First-principles data

At the DFT-LDA level, Pt5S3Se7 in P3m1 shows a D(E) averaged from about 0.4 eV below to about 0.4 eV above E<sub>F</sub> of 0.284 states/eV per atom. According to DFT (PBE), the (100) surface of Ir2Co in Immm (6.7 Å film) has a vacuum work function of 4.64 eV. At the DFT (PBE) level, Fe substituting for Zn in wurtzite ZnSe in P63mc (under +2% of biaxial strain in the (0001) plane, 5.56% Fe) shows a lattice constant a of 4.131 Å, a lattice constant c of 6.571 Å, a ⟨d⟩ from the doped site to its 4 NNs of 2.480 Å and a volumetric strain based on volume per atom of -0.139 %. At the SevenNet-0 (machine-learned potential) level, an In-for-Ge substitution in ordered RuGe<sub>0.25</sub>Si<sub>0.75</sub> in No. 146 (1 out of 4) shows a substitutional energy of 0.88 eV. According to DFT (PBEsol), PdAu<sub>3</sub> in No. 139 has a lattice constant a of 4.061 Å and a lattice constant c of 7.912 Å. According to BLYP, the Mn<sub>2</sub>CoNi(110) surface in No. 123 (6.1 Å slab) has a magnetization M of 2.03 μ_B/atom. At the DFT (PBE) level, ordered Cd<sub>0.5</sub>Zn<sub>0.5</sub>S<sub>0.25</sub>Se<sub>0.75</sub> in No. 6 shows a m<sub>e</sub>* of 0.08 m_e. At the r2SCAN meta-GGA level, a neutral vacancy on the Fe sublattice in Sr<sub>2</sub>FeH<sub>6</sub> in No. 225 (36-atom host supercell, chemical potentials taken from the elemental phases) shows a formation enthalpy of 4.57 eV.